Formula	Space group	Functional	Mass density [g/cc]	Atomisation energy per atom [eV/atom]	Electronic density of states at the Fermi level N(EF) [per eV per atom]
W2N3	P63/mmc	DFT-r2SCAN	11.80	6.25	0.371